Calculated properties

free-standing β-Ga2O3 (100) slab (C2/m phase) with 6 cation layers, Miller indices for a 12.2 × 3.0 × 5.8 Å cell, 2×1 supercell, unpassivated, 2 Zn_Ga + 1 V_O per 35 Å² cell, dopants in the surface cation layer; r2SCAN+rVV10 (remark: this method missed its lab check); E_seg (vs. film center, < 0 favorable): -0.477 eV per Zn